[r2SCAN meta-GGA] MnCo7 (space group Cmm2): net magnetic moment μ = 1.95 μB/atom
[DFT (PBEsol)] alpha-Si3N4 (space group P31c), +1% biaxial strain in the (0001) plane, other dimensions held: orientationally averaged effective hole mass (harmonic average) = 1.348 mₑ
[AM05] Cd2AsF (space group P-6m2): formation enthalpy = -0.77 eV/atom
[DFT-LDA] CoNiSi4 (space group R-3m), +1% biaxial strain in the (10-10) plane: density of states within about 0.2 eV of the Fermi energy = 0.186 states/eV per atom
[PET-OMat-S (machine-learned potential)] TaNb2V3N6 (space group Pm), -3% uniaxial strain along [010]: V/N = 9.7 Å³/atom
[EAM (force field)] PdAg3 (space group I4/mmm), +1.5% uniaxial strain along [001] (remark: without LO-TO splitting): highest optical phonon frequency at Γ = 183 1/cm
[revPBE+D3(BJ)] TeSe (space group F-43m): density of states within about 0.2 eV of the Fermi energy = 0.976 states/eV per atom, avg. Fermi velocity v_F = 4.692 10⁵ m/s, energy relative to the C2 phase = 612.9 meV atom⁻¹
[WC] Ta6AuAg (space group Pm-3): calculated energy band gap = 0.00 eV
[DFT (PBEsol)] RuPtInSb (space group Cm): density of states within about 0.2 eV of the Fermi energy = 0.470 states/eV per atom
[r2SCAN meta-GGA] MnZnSb2O7 (space group C2), -0.8% uniaxial strain along [010]: net magnetic moment μ = 0.45 μB/atom
[PBE+rVV10L] VZr (space group Pm-3m), +2.4% uniaxial strain along [001]: net magnetic moment μ = 0.00 μB/atom
[LDA+SOC] CuSnO2 (space group P4mm), -1% uniaxial strain along [100]: density of states within about 0.2 eV of the Fermi energy = 0.434 states/eV per atom, avg. Fermi velocity v_F = 3.359 10⁵ m/s